Simulation summary

- CsAsBr4 (P-1, triclinic): r²SCAN+rVV10 modulus of rigidity 8 GPa, modulus of elasticity in tension 20 GPa
- Ca2ZnP2 (Cmc21): DFT-r2SCAN modulus of rigidity 38 GPa, modulus of elasticity in tension 94 GPa
- La3MgBi5 (P63/mcm, hexagonal): DFT-r2SCAN modulus of rigidity 14 GPa, modulus of elasticity in tension 39 GPa
- LaNiTeO6 (C2, monoclinic): DFT-r2SCAN modulus of rigidity 56 GPa, modulus of elasticity in tension 148 GPa